First-principles data

Compound	Space group	Case	Functional	Remark	Result
Si2N2O (disilicon dinitride oxide)	Cmc2_1, orthorhombic	Bi substituting for Si (Bi(Si)), charge -2, spin 1/2, about C1 symmetry, nucleus: O with 2 Si at 1.61 to 1.66 Å, 5.27 Å from the atom with the most spin	HSE06 hybrid DFT	this charge is never the stable one	¹⁷O isotropic hyperfine coupling constant -4.84 MHz; ¹⁷O dipolar hyperfine coupling T (A∥ = a_iso + 2T) -1.10 MHz; CQ(¹⁷O) -4.90 MHz; EFG asymmetry (Vxx − Vyy)/Vzz 0.18; net spin within the atom's Voronoi cell 0.008 electrons; spin-up minus spin-down s occupation in the atom's PAW sphere 0.001 electrons
o-hafnium oxide	Pca2_1, orthorhombic	Ti–Zr defect pair (Ti(Hf)–Zr(Hf)), charge -2, spin 1, about C1 symmetry, nucleus: O with 1 Zr at 2.03 Å, 1 Hf at 2.04 Å and 1 Ti at 2.15 Å, 2.15 Å from the atom with the most spin	DD-PBE0 on HSE06 geometries	the electron may be partly the host's own	¹⁷O isotropic hyperfine coupling constant 3.68 MHz; ¹⁷O dipolar hyperfine coupling T (A∥ = a_iso + 2T) -0.28 MHz; net spin within the atom's Voronoi cell 0.033 electrons
alpha-quartz GeO2	P3121	Al on Ge's site next to Si on Ge's site, charge +1, spin 1, about C1 symmetry, nucleus: O with 1 Si at 1.60 Å and 1 Ge at 1.76 Å, 5.33 Å from the atom with the most spin	DD-PBE0 on HSE06 geometries	-	¹⁷O isotropic hyperfine coupling constant -1.57 MHz; ¹⁷O dipolar hyperfine coupling T (A∥ = a_iso + 2T) -5.46 MHz; CQ(¹⁷O) -6.40 MHz; net spin within the atom's Voronoi cell 0.057 electrons
hafnon (hafnium silicate)	-	Mn substituting for Hf (Mn(Hf)), charge -1, spin 2, about C2v symmetry, nucleus: O with 1 Si at 1.63 Å, 1 Mn at 2.10 Å and 1 Hf at 2.21 Å, 2.1 Å from the atom with the most spin, mean of 2 alike	r2SCAN on HSE06 geometries	in a test radical the isotropic part was over 25% off the all-electron value	¹⁷O isotropic hyperfine coupling constant -10.1 MHz; ¹⁷O dipolar hyperfine coupling T (A∥ = a_iso + 2T) -0.71 MHz